antiparallel bilayer of GaSe-type AlS on GaS midway between AbbA BaaB and AbbA CbbC stacking, stacking written from the bottom layer up, anion sites capitalized, lattice mismatch fully accommodated by strain / optB86b-vdW (remark: not checked against measurements) / ΔE w.r.t. AbbA BaaB stacking: 12.80 meV per unit cell / interlayer distance between facing atomic planes: 3.270 Å / out-of-plane potential difference (top minus bottom, in vacuum): 25.2 mV